crystal  system  method  remark  decadic logarithm of the rate of uptake on H-terminated Si normalised to that on SiO2 (150 °C)  decadic logarithm of the rate of uptake on H-terminated Si normalised to that on SiO2 (250 °C)  decadic logarithm of the rate of uptake on H-terminated Si normalised to that on SiO2 (350 °C)
Si(100)-(2×1), with one H on each dimer atom versus amorphous SiO2 with 4.1 OH per nm²  initial uptake of HfCl4 after the inhibitor butylphosphonic acid (100 Pa; a layer with a one-molecule gap in each cell wherever it stays), precursor at 10 Pa  transition-state theory on optB88-vdW//r²SCAN+rVV10 (no better than guessing on published processes)  r2SCAN+rVV10 missed its lab check on sticking probabilities; first steps on ideal surfaces, not a film's selectivity; one patch of a glass that a learned potential made; the slab has a lower form; this approach missed its lab check on selectivity; uptake on SiO2 may be too high  -4.9  -4.7  -4.5